Compound & Space group & experiment & Method & Bulk modulus [GPa] \\
\hline
pyrite-type CdS$_{2}$ & Pa$\bar{3}$, No. 205 & - & r2SCAN meta-GGA & 67 \\
ScPSe$_{3}$S & P$\bar{1}$, No. 2 & - & r2SCAN+rVV10 & 21 \\
TaMo$_{2}$B$_{2}$ & P4/mbm, No. 127 & - & r2SCAN meta-GGA & 298 \\
Ag$_{2}$SiP$_{2}$ & I$\bar{4}$2d, No. 122 & - & r2SCAN meta-GGA & 94 \\
C14H16CdN2O6 & P21/c & - & r2SCAN+rVV10 & 19 \\
CuFeO$_{3}$ & R$\bar{3}$, No. 148 & - & r2SCAN+U & 209 \\
Y$_{3}$S$_{4}$ & Cmmm, No. 65 & - & r2SCAN meta-GGA & 68 \\
SrPdAu$_{4}$In & I$\bar{4}$m2, No. 119 & - & r2SCAN meta-GGA & 103 \\
Ba$_{2}$Ni$_{5}$Si$_{4}$ & C2/m, No. 12 & - & r2SCAN meta-GGA & 73 \\
Nb$_{2}$Ru$_{3}$Pd$_{3}$ & Pmmm, No. 47 & - & r2SCAN meta-GGA & 253 \\
Pd$_{20}$Ag$_{3}$P$_{6}$ & Fm$\bar{3}$m, No. 225 & - & r2SCAN meta-GGA & 168 \\
BaMg$_{3}$Ge$_{2}$ & C2/m, No. 12 & - & r2SCAN meta-GGA & 45 \\
Cs$_{2}$RbMnO$_{4}$ & Imm2, No. 44 & - & r2SCAN+U & 25 \\
SrMoON$_{2}$ & P1, No. 1 & - & r2SCAN meta-GGA & 124 \\
Sc$_{2}$Ru$_{2}$C$_{3}$ & C2/m, No. 12 & - & r2SCAN meta-GGA & 180 \\
Mn$_{3}$OF$_{5}$ & C2/m, No. 12 & - & r2SCAN+U & 111 \\
NbRuPd & Cmcm & - & r2SCAN meta-GGA & 230 \\
LiC$_{5}$H$_{3}$O$_{2}$N$_{4}$·2H$_{2}$O & P1, No. 1 & - & r2SCAN+rVV10 & 29 \\
triiron aluminide & I4/mmm, No. 139 & Fe3Al (Fm-3m): bulk modulus 136 GPa (298 K, isothermal) & r2SCAN meta-GGA & 153 \\
LaY$_{4}$As$_{5}$ & C2/m, No. 12 & - & r2SCAN+rVV10 & 80 \\
MnCuAu2 & Pmmn & - & r2SCAN meta-GGA & 135 \\
Mg5Cu4Ag & P4/mmm & - & r2SCAN meta-GGA & 76 \\
SrReH$_{9}$ & P6$_{3}$/mmc, No. 194 & - & r2SCAN meta-GGA & 39 \\
Mn2FePd8 & C2/m & - & r2SCAN meta-GGA & 165 \\
Ta$_{4}$GaC$_{3}$ & P6$_{3}$/mmc, No. 194 & - & r2SCAN meta-GGA & 254 \\
CaNi$_{2}$Al & P6$_{3}$/mmc, No. 194 & - & r2SCAN meta-GGA & 69 \\
NiRhAu2 & P4mm & - & r2SCAN meta-GGA & 179 \\
Sr$_{5}$MgIn$_{4}$ & P4/mmm, No. 123 & - & r2SCAN meta-GGA & 28 \\
Sr$_{3}$Zn$_{2}$Al$_{4}$ & C2/m, No. 12 & - & r2SCAN meta-GGA & 42 \\
C10H8CdClN3S & P-1, #2 & - & r2SCAN+rVV10 & 17 \\
Ce$_{2}$Ni$_{5}$C$_{3}$ & P4/mbm, No. 127 & - & r2SCAN meta-GGA & 151 \\
ZrTi$_{3}$N$_{4}$ & Pm$\bar{3}$m, No. 221 & - & r2SCAN meta-GGA & 282 \\